Calculated properties

L11 CuNi, under 3 GPa pressure
functional: EAM (force field)
atomic volume: 11 A^3/atom

Mo2WTaN2 [P2_1/m, #11], uniaxial strain ∥ [100]: -3%
functional: SevenNet-0 (machine-learned potential)
atomic volume: 12 A^3/atom

ordered W0.5Mo0.5O3 [P4/nmm, #129], ε_biax = +1.5% in the (001) plane
functional: PET-OMat-S (machine-learned potential)
atomic volume: 15 A^3/atom

cadmium metastannate (CdSnO3) [C2/m, #12]
functional: PBE
atomic volume: 14 A^3/atom

FeTiLa2O6 [P4/mmm, #123]
functional: PBEsol
atomic volume: 11 A^3/atom

ordered Mg0.5Hg0.5Ac2Ge [R-3m, #166]
functional: r²SCAN
atomic volume: 32 A^3/atom

Ga4As3P [P-43m]
functional: PBE
atomic volume: 23 A^3/atom

Mn2FeNi [P4/mmm], +0.5% biaxial strain in the (100) plane
functional: MEAM (force field)
atomic volume: 12 A^3/atom

ordered Hf0.5Zr0.25Ti0.25N [Cm, #8], ε_biax = +1.5% in the (010) plane
functional: PBEsol
atomic volume: 11 A^3/atom

PtNi [P3m1, #156], ε_biax = -1.6% in the (11-20) plane
functional: PBE
atomic volume: 13 A^3/atom

ordered Cd0.25Zn0.75Se0.5Te0.5 [Pm, #6], under 0.5 GPa pressure
functional: MACE-MPA-0+D3(BJ) (machine-learned potential)
atomic volume: 27 A^3/atom

Sn2PdAu [P-31m, #162], under 4 GPa pressure
functional: PBEsol
atomic volume: 20 A^3/atom